Simulation summary

At the r2SCAN+rVV10 level, Bi2 Mg1 Se4 (Fd-3m) shows a mean net atomic charge of Bi from Bader analysis of 1.22 e, a mean net atomic charge of Mg from Bader analysis of 1.65 e and a mean net atomic charge of Se from Bader analysis of -1.02 e.
According to r2SCAN meta-GGA, La2CuZn7 (P-4m2) has a D(E_F) of 0.59 per eV per atom.
At the r2SCAN meta-GGA level, La3 Ni3 Ru1 (C2/m) shows a shortest Ni–Ni distance of 2.33 Å, a minimum Ni–Ru interatomic distance of 2.41 Å, a minimum La–Ni interatomic distance of 2.92 Å and a minimum La–Ru interatomic distance of 2.99 Å.
According to HSE06 hybrid DFT, Cl10 P1 Ta1 (P-1) has a computed bandgap energy of 3.89 eV.
At the r2SCAN shifted to the HSE06 gap level, Ce1 Mg1 N1 Sb1 (P4/nmm) shows a refractive index for 589 nm light polarised normal to the c axis of 3.47 and a RI at 589 nm (along c) of 4.51.
According to r2SCAN meta-GGA, Mn4GaAl5 (C2/m) has a heat of formation of -0.21 eV atom⁻¹.
According to r2SCAN meta-GGA, Al9 Er1 Ni3 (R32) has an erbium 5d occupation number per atom of 2.5, an occupied Er 5d band centre relative to E_F of -2.45 eV, a nickel 3d occupation number per atom of 8.9, an occupied Ni 3d band centre relative to E_F of -2.60 eV, an aluminum 3p occupation number per atom of 2.2 and an occupied Al 3p band centre relative to E_F of -3.62 eV.
According to r2SCAN shifted to the HSE06 gap, F5 La1 Ra1 (C2/c) has a zero-frequency electronic refractive index of 1.56, a high-frequency dielectric constant ε_∞ of 2.44, an index of refraction at 589 nm of 1.57, an optical birefringence (λ → ∞) of 0.016, a birefringence Δn at 589 nm of 0.017 and an Abbe coefficient of 91.
At the r2SCAN+rVV10 level, I8 K3 Rb3 Sn1 (R-3m) shows a tin 5p occupation number per atom of 1.6, an iodine 5p occupation number per atom of 5.6 and a centroid of the occupied I 5p PDOS (E_VBM = 0) of -1.43 eV.
At the r2SCAN + spin-orbit coupling level, Ag2 Li1 O4 P1 (I-4) shows a spin splitting ΔE_VB of 23 meV and a spin-splitting energy ΔE (CB) of 0.00 meV.
At the r2SCAN+rVV10 level, K3 Pb2 S6 Zr1 (C2/m) shows a minimum Zr–S interatomic distance of 2.60 Å, a minimum Pb–S interatomic distance of 2.88 Å and a minimum K–S interatomic distance of 3.09 Å.
According to r2SCAN shifted to the HSE06 gap, Ba1 O4 Sr1 Zr1 (I4mm) has a refractive index for 589 nm light polarised normal to the c axis of 1.97 and a RI at 589 nm (along c) of 2.02.
At the r2SCAN+rVV10 level, C30H32N2O2S2Si2 (P-1) shows an atomic volume of 10.4 A^3/atom.
According to r2SCAN+U, Fe1 O6 Pt1 Sr2 (C2/m) has a minimum Fe–O interatomic distance of 1.98 Å, a minimum Pt–O interatomic distance of 1.98 Å and a minimum Sr–O interatomic distance of 2.52 Å.
At the r2SCAN+U level, ZnCoO3 (P-1) shows an electron effective mass at 14° from [1−10] of 1.7 m0, an effective mass of electrons (16° from the normal to the a–c plane) of 5.1 m0 and an electron effective mass at 11° from the c axis of 7.7 m0.
At the r2SCAN meta-GGA level, Gd1 Na1 O4 Ti1 (Pbcm) shows an electron effective mass m* of 0.94 m0.
According to r2SCAN meta-GGA, Ag1 Cu1 Pd2 (P4/mmm) has an absorptive part of the interband relative permittivity at 3 eV of 10 and an absorptive part of the interband relative permittivity at 5 eV of 5.1.
At the r2SCAN meta-GGA level, Ag2 Ga1 Pd1 Y4 (R-3m) shows a principal EFG component V_zz at the Ag site of -0.46 ×10²¹ V/m², an EFG asymmetry (Ag) of 0.00, a principal EFG component V_zz at the Ga site of -1.44 ×10²¹ V/m², an EFG asymmetry (Ga) of 0.00, a Ga quadrupolar coupling constant C_Q (absolute value) of 5.95 MHz and a highest Ga NQR frequency of 2.98 MHz.
At the r2SCAN+U level, Co1 O6 Rh1 Sr3 (C2/c) shows a heat of formation of -2.29 eV atom⁻¹.
At the r2SCAN meta-GGA level, Ga8 Pd4 Sr1 (I4/mmm) (remark: metallic, and in good metals electrons carry most of the heat) shows a ratio of bulk to shear moduli (K/G) of 2.22, a P-wave velocity V_P of 4.47 km s⁻¹, a shear wave velocity of 2.37 km s⁻¹, a mean sound speed of 2.65 km s⁻¹, a Debye temp. of 309 K and a theoretical minimum κ_L of 0.78 W/m·K.
At the r2SCAN meta-GGA level, Ag2 Ge4 Hf1 Zr1 (P4mm) shows a density of states at the Fermi level with spin-orbit coupling of 0.38 per eV per atom.
At the r2SCAN meta-GGA level, Ag2PF6 (C2/c) shows an elastic constant C11 of 85.3 GPa, an elastic constant C12 of 45.4 GPa, an elastic constant C13 of 19.6 GPa, an elastic constant C22 of 79.8 GPa, an elastic constant C23 of 12.7 GPa and an elastic constant C33 of 55.5 GPa.
At the r2SCAN+U+rVV10 level, TlBaMnCl5 (C2/c) shows a principal EFG component V_zz at the Mn site of 1.53 ×10²¹ V/m², an EFG asymmetry (Mn) of 0.43, a Mn quadrupolar coupling constant C_Q (absolute value) of 12.2 MHz and a highest Mn NQR frequency of 3.54 MHz.
At the r2SCAN+rVV10 level, ordered Rb0.2K0.8Br (Immm) shows a DOS effective mass m_d* of the conduction band of 0.38 m0, an electron effective density of states (Nc) at 300 K of 5.9e+18 cm^-3, a gap to the next-higher conduction band of 1.24 eV, a hole eff. mass of 3.2 m0, a m_h* (DOS) of 5.3 m0 and an effective density of states in the valence band at 300 K of 3.1e+20 cm^-3.